Computed values

With PBEsol, we obtain for a (10$\bar{1}$0)-oriented surface of CaTaN$_{2}$ [R$\bar{3}$m, no. 166] (5.4 Å thin film) a work function Φ of 3.74 eV.
Calculations on a (001)-oriented surface of AuAg [Pmma, no. 51] (10.0 Å thin film) with AM05 (remark: doubtful) yield a work function Φ of 4.93 eV.
With HISS, we obtain for the (11-20) surface of Co3NiCu2 [P-6m2] (3.7 Å film) (remark: doubtful: the run may have ended in a false, metastable or unconverged electronic or spin state) a work function Φ of 4.08 eV.
With PBEsol, we obtain for a (100)-oriented surface of ScFe$_{4}$P$_{2}$ [P4$_{2}$/mnm, no. 136] (10.2 Å thin film) a work function Φ of 4.80 eV.
Calculations on a (11$\bar{2}$0)-oriented surface of Hf$_{4}$AuSnN$_{2}$ [P$\bar{6}$m2, no. 187] (8.1 Å thin film) with r2SCAN yield a work function Φ of 3.62 eV.
Calculations on the (001) surface of Au6Ag5Cu [Immm] (18.2 Å film) with PBEsol yield a work function Φ of 4.83 eV.
With LDA, we obtain for a (100)-oriented surface of ZrCo$_{2}$P$_{2}$ [I4/mmm, no. 139] (3.7 Å thin film) a work function Φ of 4.81 eV.
Calculations on a thin (001)-oriented layer of Fe$_{2}$Pt (~11 Å thick, outermost Fe replaced by Ni) with r2SCAN yield a work function Φ of 4.68 eV.
Calculations on a (100)-oriented surface of Ti$_{2}$Si [I4/mcm, no. 140] (15.2 Å thin film) with HSE06 yield a work function Φ of 2.83 eV.
With r2SCAN, we obtain for the (100) surface of Sc2FeAl4Ge2 [I4/mmm] (6.0 Å film) a work function Φ of 4.24 eV.
Calculations on a (10$\bar{1}$0)-oriented surface of Mg$_{3}$TiRh$_{4}$ [R$\bar{3}$m, no. 166] (6.3 Å thin film) with HSE06 yield a work function Φ of 4.06 eV.
Calculations on a (001)-oriented surface of Ti$_{3}$Cr$_{2}$N$_{5}$ [Immm, no. 71] (14.6 Å thin film) with MS-PBEl yield a work function Φ of 3.07 eV.
With r2SCAN, we obtain for a thin (11$\bar{2}$0)-oriented layer of SrPdSb (about 9 Å thick, orientation given in the ordered crystal's axes, with arsenic in place of the outermost antimony) a work function Φ of 3.59 eV.
Calculations on a sheet of ScCl [R-3m] (1 layer) with HSE06+D3(BJ) yield a work function Φ of 4.31 eV.
With rev-vdW-DF2, we obtain for the (10-10) surface of TaMoSi [P-62m] (6.0 Å film) a work function Φ of 4.85 eV.
Calculations on a (100)-oriented surface of CaRh$_{2}$GaSi [I4mm, no. 107] (6.2 Å thin film) with HSE06 yield a work function Φ of 3.97 eV.